We ran ωB97M(2)//PBE0-D3(BJ) on the gas-phase reaction CH3C(CH3)NC(CH3)O → CH3C(CH3)NH + CH2CO (remark: not checked against measurements) and found that its reaction enthalpy at 298 K is 121.7 kJ/mol.
When the gas-phase reaction BH2N(CH3)2 → CH3NCH2 + BH3 is calculated with ωB97M(2)//PBE0-D3(BJ) (remark: not checked against measurements), the reaction enthalpy at 298 K is 261.7 kJ/mol.
When the gas-phase reaction Ir(C5Me5)(CO)2 + H2 → IrH(CO)2 + C5Me5H is calculated with CCSD(T)//PBE0-D3(BJ) (remark: not checked against measurements), the reaction enthalpy at 298 K is 221.2 kJ/mol.
When the vapor-phase reaction of the acetylacetonate complex Rh(acac) with CH₃OH yielding RhH(CH₃O)(acac) (acac: acetylacetonate) is calculated with PW6B95-D3(BJ)//ωB97X-D3(BJ) (remark: the same calculation in ωB97M-V missed its lab check on transition metals' reaction enthalpies; a ground state's spin is unsure), the reaction enthalpy at 298 K is -99.7 kJ/mol.
We ran PBE0-D3(BJ)//ωB97X-D3(BJ) on the gas-phase reaction Si(CH3)3(OCH3) + C6H5OH → Si(CH3)3(OC6H5) + CH3OH (second reactant: a molecular model of a phenolic hydroxyl; surface modeled: an oxidised carbon mask, or a resist) (remark: not checked against measurements) and found that its reaction enthalpy at 298 K is 0.8 kJ/mol.
We ran PBE0-D3(BJ)//ωB97X-D3(BJ) on the gas-phase ligand exchange Ru(C2H5)Cp(CO)2 + AlH(CH3)2 → RuHCp(CO)2 + Al(C2H5)(CH3)2 (remark: not checked against measurements) and found that its reaction enthalpy at 298 K is -60.3 kJ/mol.
When the gas-phase reaction RhCl(PF3)2 + H2 → RhH(PF3)2 + HCl is calculated with PBE0-D3(BJ) (remark: not checked against measurements), the reaction enthalpy at 298 K is 84.6 kJ/mol and the reaction entropy at 298 K and 1 bar is 30 J/(mol K).
We ran r2SCAN-D4//PBE0-D3(BJ) on the gas-phase reaction Al(CH3)2Br → Al(CH3)2 + Br (remark: not checked against measurements) and found that its reaction enthalpy at 298 K is 437.4 kJ/mol.
When the gas-phase protolysis Rh(EtCp)(CO)2 + HI → RhI(CO)2 + EtCpH (EtCpH: 1-ethylcyclopentadiene) is calculated with ωB97M-V//ωB97X-D3(BJ) (remark: this method missed its lab check on transition metals' reaction enthalpies), the reaction enthalpy at 298 K is 71.9 kJ/mol, the Gibbs energy of reaction at 100 °C and 1 bar is 55.4 kJ/mol, the Gibbs energy of reaction at 200 °C and 1 bar is 51.0 kJ/mol, the Gibbs energy of reaction at 300 °C and 1 bar is 46.7 kJ/mol and the Gibbs energy of reaction at 400 °C and 1 bar is 42.6 kJ/mol.
When the gas-phase reaction ReO3Me + H2O → ReO3(OH) + CH4 is calculated with ωB97M-V//PBE0-D3(BJ) (remark: not checked against measurements), the reaction enthalpy at 298 K is -46.3 kJ/mol, the Gibbs energy of reaction at 298 K and 1 bar is -47 kJ/mol, the Gibbs energy of reaction at 500 K and 1 bar is -46 kJ/mol and the Gibbs energy of reaction at 700 K and 1 bar is -46 kJ/mol.
We ran optB88-vdW//PBE0-D3(BJ) on the gas-phase reaction CH3CHO → CH3CO + H (remark: not checked against measurements) and found that its reaction enthalpy at 298 K is 363.4 kJ/mol.
We ran r2SCAN-D4//ωB97X-D3(BJ) (ωB97X-V for some structures) on the gas-phase oxygen transfer Ru(C6H6) + N2O → RuO(C6H6) + N2 (remark: the same calculation in ωB97M-V missed its lab check on transition metals' reaction enthalpies) and found that its reaction enthalpy at 298 K is -325.7 kJ/mol.
We ran ωB97M(2)//PBE0-D3(BJ) on the gas-phase reaction Co(Me-amd)2 → Co(Me-amd) + Me-amd (Me-amd: N,N'-dimethylacetamidinate) (remark: not checked against measurements; a ground state's spin is unsure) and found that its reaction enthalpy at 298 K is 389.3 kJ/mol.
We ran PBE0-D3(BJ) on the gas-phase reaction Zr(NMe2)3(OMe) → ZrH(NMe2)3 + HCHO (remark: not checked against measurements) and found that its reaction enthalpy at 298 K is 258.9 kJ/mol and its reaction entropy at 298 K and 1 bar is 138 J/(mol K).
When the gas-phase reaction Al(CH3CH(CH3)O)(CH3)2 + SiH(NH2)3 → AlH(CH3CH(CH3)O)(CH3) + Si(CH3)(NH2)3 (second reactant: a molecular model of a hydride on nitride; surface modeled: silicon nitride) is calculated with PBE0-D3(BJ)//ωB97X-D3(BJ) (remark: not checked against measurements; the pair has a much lower bound form, so the molecule may stay on the site instead), the reaction enthalpy at 298 K is -3.7 kJ/mol.
We ran PW6B95-D3(BJ)//ωB97X-D3(BJ) on the gas-phase ligand exchange Rh(MeCp)(chd) + AlH3 → RhH(chd) + AlH2(MeCp) (chd: 1,3-cyclohexadiene) (remark: not checked against measurements) and found that its reaction enthalpy at 298 K is 142.4 kJ/mol.
We ran PBE0-D3(BJ) on the gas-phase reaction Sn(OiPr)4 → Sn(OH)(OiPr)3 + propene (remark: not checked against measurements) and found that its reaction enthalpy at 298 K is 71.8 kJ/mol and its reaction entropy at 298 K and 1 bar is 207 J/(mol K).
When the gas-phase silylation Co(CH2CHCH2)(CO)3 + SiH4 → Co(SiH3)(CO)3 + CH3CHCH2 is calculated with r2SCAN-D4//ωB97X-D3(BJ) (remark: not checked against measurements), the reaction enthalpy at 298 K is 53.5 kJ/mol.
We ran CCSD(T)//PBE0-D3(BJ) on the gas-phase reaction TaF4(OiPr) → TaF4(OH) + propene (remark: not checked against measurements) and found that its reaction enthalpy at 298 K is 80.5 kJ/mol.
When the gas-phase ligand exchange Ti(CH3CH(CH3)O)4 + AlH3 → TiH(CH3CH(CH3)O)3 + AlH2(CH3CH(CH3)O) is calculated with r2SCAN-D4//ωB97X-D3(BJ) (remark: not checked against measurements), the reaction enthalpy at 298 K is 16.4 kJ/mol.
When the gas-phase reaction Al(CH3CH(CH2)CH3)2(EtCp) → Al(CH3CH(CH2)CH3)(EtCp)(CH3) + CH3CHCH2 is calculated with rev-vdW-DF2//PBE0-D3(BJ) (remark: not checked against measurements), the reaction enthalpy at 298 K is 76.4 kJ/mol.
When the gas-phase reaction SiH3N(C(CH3)(NCH3))(CH3) → SiH3N(C(CH3)(N))(CH3) + CH3 is calculated with r2SCAN-D4//PBE0-D3(BJ) (remark: not checked against measurements), the reaction enthalpy at 298 K is 297.9 kJ/mol.
We ran PBE0-D3(BJ)//ωB97X-D3(BJ) on the insertion reaction Al(CH₃)₃ + SiF₂ → Al(SiF₂CH₃)(CH₃)₂ in the gas phase and found that its reaction enthalpy at 298 K is -149.3 kJ/mol.
We ran ωB97M(2)//PBE0-D3(BJ) on the gas-phase reaction InMe2Et → InHMe2 + C2H4 (remark: not checked against measurements) and found that its reaction enthalpy at 298 K is 100.3 kJ/mol.
When the gas-phase reaction Rh(C5Me5)(CO)2 + NH3 → Rh(NH2)(CO)2 + C5Me5H is calculated with PBE0-D3(BJ) (remark: not checked against measurements), the reaction enthalpy at 298 K is 185.4 kJ/mol and the reaction entropy at 298 K and 1 bar is 43 J/(mol K).
When the gas-phase reaction CH3NC(CH3)NCO → CH3C(N)NCO + CH3 is calculated with ωB97M(2)//PBE0-D3(BJ) (remark: not checked against measurements), the reaction enthalpy at 298 K is 339.3 kJ/mol.
We ran CCSD(T)//ωB97X-D3(BJ) on the gas-phase ligand exchange Ni(CH2CHCH2)Cp + Zn(C2H5)2 → Ni(C2H5)Cp + Zn(CH2CHCH2)(C2H5) (remark: not checked against measurements; a large T1 diagnostic) and found that its reaction enthalpy at 298 K is 103.2 kJ/mol.
When the gas-phase ligand exchange TiCpCl3 + Si2H6 → TiHCpCl2 + SiH3SiH2Cl is calculated with PBE0-D3(BJ)//ωB97X-D3(BJ) (remark: not checked against measurements), the reaction enthalpy at 298 K is 67.9 kJ/mol.
We ran CCSD(T)//PBE0-D3(BJ) on the gas-phase reaction CH3C(CH2)OH → CH2C(CH2)OH + H (remark: not checked against measurements) and found that its reaction enthalpy at 298 K is 377.9 kJ/mol.
We ran RPBE//PBE0-D3(BJ) on the gas-phase reaction Si(CH3)3(OCH(CH2N(CH3)2)(CH3)) → CH3N(CH3)CH2C(CH3)O + SiH(CH3)3 (remark: not checked against measurements) and found that its reaction enthalpy at 298 K is 90.8 kJ/mol.
When the gas-phase reaction WBr3 → WBr2 + Br is calculated with r2SCAN-D4//PBE0-D3(BJ) (remark: not checked against measurements; a ground state's spin is unsure), the reaction enthalpy at 298 K is 370.9 kJ/mol.
When the gas-phase reaction Sc(OiPr)3 + NH3 → Sc(NH2)(OiPr)2 + iPrOH is calculated with CCSD(T)//PBE0-D3(BJ) (remark: not checked against measurements), the reaction enthalpy at 298 K is 78.9 kJ/mol.